DFT results

Within PBEsol on HSE06 geometries, Si on Al's site next to a vacancy of O in alpha-Al2O3 [R-3c] (charge 0, spin 1/2, about C1 symmetry, nucleus: Al with 5 O at 1.87 to 2.05 Å, 3.11 Å from the atom with the most spin) (remark: this charge is never the stable one; the isotropic part lacks core polarization) is found to have an isotropic ²⁷Al hyperfine coupling a of 466 MHz and an axial ²⁷Al hyperfine coupling b (A∥ = a + 2b) of 16.4 MHz.
Within PBEsol on HSE06 geometries, O_N in wurtzite AlN (charge 0, spin 1/2, about Cs symmetry, nucleus: Al with 1 O at 1.85 Å and 3 N at 1.86 to 1.89 Å, 3.21 Å from the atom with the most spin) (remark: this charge is never the stable one; the isotropic part lacks core polarization) is found to have an isotropic ²⁷Al hyperfine coupling a of 33.0 MHz and an axial ²⁷Al hyperfine coupling b (A∥ = a + 2b) of 1.59 MHz.